Calculated properties

Formula & Symmetry & Method & Result \\
\hline
GdCo₃O₆ & C2/m & r2SCAN+U & Gd local moment 6.86 μB \\
Sc₂HfIr₅B₂ & P4/mbm & r²SCAN & theoretical band-gap energy (incl. SOC) 0.00 eV \\
ScNi₂RhB & P4/mmm & r²SCAN & Sc 3d orbital occupancy per atom 1.7; occupied Sc 3d band center relative to the Fermi level -3.11 eV; Ni 3d orbital occupancy per atom 8.8; occupied Ni 3d band center relative to the Fermi level -2.46 eV; Rh 4d orbital occupancy per atom 8.3; occupied Rh 4d band center relative to the Fermi level -3.62 eV \\
CaPd5In2 & I4/mmm & r²SCAN & average QTAIM charge of Ca 1.36 e; average QTAIM charge of Pd -0.54 e; average QTAIM charge of In 0.67 e \\